First-principles data

formula	space group	method	result
K3 O6 Se2 Tl1	P-3, No. 147	r²SCAN	energy above the convex hull 19 meV per atom; cohesive energy per atom 3.64 eV atom⁻¹; density ρ 4.10 g cm⁻³; heat of formation with spin-orbit effects included -1.398 eV atom⁻¹
As2 Hg1 K2 Rb2	R-3m, No. 166	r2SCAN+rVV10	average QTAIM atomic volume of Rb 33.4 Å³; average QTAIM atomic volume of K 26.5 Å³; average QTAIM atomic volume of Hg 44.8 Å³; average QTAIM atomic volume of As 51.9 Å³